Ga1 In1 P2 (space group No. 156) (ε_biax = -0.75% in the (10-10) plane) was studied in MACE-MPA-0 (machine-learned potential), where its strain energy equals 1.093 meV/atom and its direction-averaged in-plane stress σip (positive for tension) equals -0.992 GPa. Ni3 Ru3 Ti1 W1 (space group No. 25) (under biaxial strain of +4.5% in the (100) plane, other dimensions fixed) was studied in PET-OMat-S (machine-learned potential), where its strain energy equals 74.10 meV/atom and its direction-averaged in-plane stress σip (positive for tension) equals 18.08 GPa. Si3 Sn2 (space group No. 12) ([001], [010] shear strain component = +3.6%) was studied in DFT (PBEsol), where its strain energy equals 4.993 meV/atom and its shear stress τ equals 1.776 GPa. Ga2Al2SiO8 (space group C2/m) (+0.8% biaxial strain in the (001) plane) was studied in DFT (PBE), where its strain energy equals 1.229 meV/atom and its direction-averaged in-plane stress σip (positive for tension) equals 2.721 GPa.